Compound	Space group	System	Functional	Remark	Result	observed
HgGa4P4Te	R3m	on the lattice of HgGa4P4Se	hybrid DFT (HSE06)	-	calculated direct gap Eg,dir 0.498 eV	-
anti-B-sesquioxide-type Mg₃N₂	No. 12	-	HSEsol	-	volume 11.3 Å³/atom	-
SrPtSeO₆	No. 149	-	DFT-PBEsol	doubtful	electron effective mass 1.47 m_0	-
MgTi₂Ir	No. 225	-	DFT-PBEsol	-	DOS near EF (about ±0.2 eV) 1.034 states/eV per atom; avg. Fermi velocity vF 2.067 10⁵ m/s; Voigt–Reuss–Hill shear modulus 43.45 GPa; Hill-averaged Young's modulus 119.3 GPa; stiffness matrix element C11 198.5 GPa; stiffness matrix element C12 135.6 GPa	-
BeCu₂GeTe₃Se	No. 1	-	PET-OMat-S (machine-learned potential)	-	formation energy from the elements -0.21 eV/atom	-
PdAg₈	No. 139	-	DFT (r2SCAN)	-	lowest q = 0 optical phonon frequency ν_opt (minus sign if imaginary) 91.95 1/cm	-
LiSr₂AgAs₂	No. 187	at the lattice parameters of LiSr₂AgP₂	hybrid DFT (HSE06)	-	calculated direct gap Eg,dir 1.232 eV	-
SnCl₃	No. 12	external pressure of 2 GPa	rVV10	doubtful: the cells may differ in a second way, such as a distortion that only some of them made, so their differences needn't come from the stated change	lowest q = 0 optical phonon frequency ν_opt (minus sign if imaginary) 20.06 1/cm	-
Ca₂OsO₆	No. 147	-	DFT-PBEsol	-	lowest q = 0 optical phonon frequency ν_opt (minus sign if imaginary) 104.3 1/cm	-
CoPd₅GeSi₂	No. 38	-	hybrid DFT (HSE06)	-	volume 13.8 Å³/atom	-
SnPbAuI₇	No. 1	-	MACE-MPA-0+D3(BJ) (machine-learned potential)	-	bulk elastic modulus 15 GPa	-
Mg₅CdO₆	No. 187	at the lattice parameters of Mg₅ZnO₆	DFT (r2SCAN)	-	median ħω of optical transitions 10.93 eV	-
TiNbWAl	P4mm	-	PET-MAD-S 1.6 (machine-learned potential)	-	bulk elastic modulus 147 GPa	-
W3Mo5	Im-3m	on the lattice of Nb3Mo5	DFT-PBEsol	-	DOS near EF (about ±0.2 eV) 0.572 states/eV per atom	-
AlBr₂I	No. 194	-	DFT-PBEsol	-	volume 30.6 Å³/atom	-
IrCoSi2	Pmn21	on the lattice of IrPdSi2	hybrid DFT (HSE06)	-	DOS near EF (about ±0.2 eV) 0.515 states/eV per atom	-
TaWNb₂C₄	No. 25	-	PET-OMat-S (machine-learned potential)	-	volume 11.4 Å³/atom	-
MgHg₂Zn₃S₆	No. 156	external pressure of 0.5 GPa	DFT (r2SCAN)	-	lowest q = 0 optical phonon frequency ν_opt (minus sign if imaginary) 20.01 1/cm	-
CdZnS₂	No. 31	-	DFT (LDA)	-	volume 20.9 Å³/atom	-
Si₄GeSn₃	No. 8	-	DFT (LDA)	without LO-TO splitting	top zone-centre optical mode 427 1/cm	-
CdInAlSe3Te	P1	+3.6% uniaxial strain along [100], other dimensions held	DFT-PBEsol	doubtful	static dielectric constant ε0 11.0	-
Sc₅AlN₆	No. 10	-	r2SCAN0	-	calculated direct gap Eg,dir 2.140 eV	-
Hf₂ZrN₄	No. 12	-	RPA@r2SCAN	-	excess enthalpy over a mechanical mixture of C2/m Hf₃N₄ and C2/m Zr₃N₄ 2.515 meV/atom	-
Mg2GeO4	P-3m1	on the lattice of Mg2SiO4	HSE06+BSE	-	EB of the lowest-lying direct exciton 0.981 eV; RI at 589 nm (incl. excitons) 1.788	unstrained Mg2GeO4 (spinel, Fd-3m): refractive index = 1.768 (at 589 nm)